When Mo6AlGe (Pm-3) is calculated with LDA, the density of states within about 0.4 eV of the Fermi level is 0.446 states/eV per atom, the shear modulus (Hill average) is 136.1 GPa, the Young's modulus (Hill average) is 348.6 GPa, the highest zone-centre vibration of the computed cell is 355.2 cm⁻¹, the energy of mixing from Mo3Ge and Mo3Al in the Pm-3n structure is -11.22 meV/atom and the Poisson's ratio (Hill average) is 0.280.
When Cd6ZnTe7 (R3m) is calculated with PBEsol (remark: without LO-TO splitting), the highest zone-center phonon frequency is 183 cm⁻¹.
We ran LDA on Zr2CAs (P6_3/mmc) and found that its density of states within about 0.2 eV of the Fermi level is 0.632 states/eV per atom.
We ran r2SCAN on Ca2N2S (C2/c) (-0.8% uniaxial strain along [010]) and found that its longest distance from Ca to its first shell of neighbours is 2.875 Å and its mean transverse strain is 0.188 %.
We ran r2SCAN on Tl2MgSiS4 (I-42m) and found that its formation energy is -0.93 eV per atom.
We ran HISS+SOC on Ga3PSb2 (P3m1) and found that its volume is 25.4 Å³ per atom.
When the barium palladium phosphide BaPd2P2 (P4/mmm) is calculated with r2SCAN, the resistivity times mean free path, ρλ (along c) is 37.11 10⁻¹⁶ Ω m².
When Sc3C (R-3m) is calculated with r2SCAN, the volume is 19.8 Å³ per atom.
When the magnesium nickel palladium antimonide Mg3Ni2Pd4Sb3 (Imm2) is calculated with MACE-MPA-0 (machine-learned potential), the shear modulus (Hill average) is 27.09 GPa, the Young's modulus (Hill average) is 74.91 GPa, the highest zone-centre vibration of the computed cell is 238.8 cm⁻¹, the energy of mixing from MgPd2Sb and MgNi2Sb in the Fm-3m structure is 19.09 meV/atom, the Poisson's ratio (Hill average) is 0.382 and the longitudinal speed of sound in a polycrystal is 4.166 km/s.
When the gold titanium arsenide AuTi2As3 (P-4m2) is calculated with HSE06, the density of states within about 0.2 eV of the Fermi level is 0.361 states/eV per atom.
We ran TASK on the potassium rubidium thallium iodide K2RbTlI4 (P2/m) (remark: doubtful) and found that its hole mass (harmonic mean over directions) is 2.479 m_e.
We ran rSCAN on Mg4SSeTe2 (P3m1) and found that its mean electron effective mass is 0.25 electron masses.
When K2NaSbO4 (I-4) is calculated with RS-DDH, the computed band gap is 6.04 eV.
We ran BLYP on KLi2Sb (R3m) (remark: without LO-TO splitting) and found that its highest zone-center phonon frequency is 375 cm⁻¹.
When LiTlSSe (I2_12_12_1) is calculated with BLYP, the volume is 28.4 Å³ per atom.
We ran HSE06 on the gadolinium potassium sodium sulfide Gd3KNa2S6 (C2/m) (remark: without LO-TO splitting) and found that its highest zone-center phonon frequency is 272 cm⁻¹.